First-principles data

MACE-MPA-0 (machine-learned potential) predicts that the (001) surface of MnP-type PtGe (space group Pnma) (9.3 Å film) has a surface energy of 0.94 J/m². PBE predicts that a neutral F interstitial in Li16Nb2N8O (space group R-3) (27-atom cell) has a theoretical widest gap near the Fermi level of 3.334 eV and a theoretical gap between filled and empty levels of 0.000 eV.